Simulation summary

r²SCAN+SOC predicts that the (010) surface plane of Ba3LaS4 (P2/c, #13) (8.7 Å film) has a density of states within about 0.2 eV of the Fermi level of 0.417 states/eV per atom.
HSE06 gives the (11-20) surface plane of Hf4AuSnN2 (P-6m2, #187) (6.5 Å film) a calculated band gap of 0.00 eV.
PBEsol gives Re_Si in fluorite-type CoSi2 (Fm-3m, #225) (1 in 16) a substitution energy of 0.97 eV.
PBEsol predicts that Mg3Y3CuZn2 (P-62m, #189) has a volume of 21.6 Å³ per atom.
DD-PBE0 predicts that K2PbMoWO8 (R3m, #160) has a calculated band gap of 5.92 eV.
PBEsol+DMFT gives the (101) surface of ScTi2Fe3 (P4/mmm) (11.2 Å film) a largest lasting moment of a d shell in the paramagnet of 2.295 μB and a largest instantaneous moment of a d shell of 2.590 μB.
HSE06 predicts that Bi_Zr in ZrGe2O6 (C2/c, #15) (1 in 4) has a calculated widest gap near the Fermi level of 3.373 eV, a calculated gap between filled and empty levels of 1.173 eV, a net spin moment of the cell of 1 μB and a largest spin moment on one atom of 0.169 μB.
PBEsol predicts that Cs2Pb2I3Br3 (Pmc21, #26) has a volume of 40.6 Å³ per atom.
r2SCAN predicts that neutral V_P (site 2 of 3) in In5Ga2P3Sb4 (Cm, #8) (42-atom cell, from the pure elements) has a defect formation energy of 2.13 eV.
r2SCAN predicts that the (100) surface of ScZrSi (P4/nmm) (16.0 Å film) has a surface energy of 1.64 J/m².
HSE06 predicts that the (010) surface of Ni3AgSn2Bi (Cm) (4.2 Å film) (remark: doubtful: it includes the strain energy of another functional's geometry) has a surface energy of 0.88 J/m².
PBEsol gives CoCu2Al4 (R-3m, #166) a transverse speed of sound in a polycrystal of 3.415 km/s and an elastic Debye temperature of 478.8 K.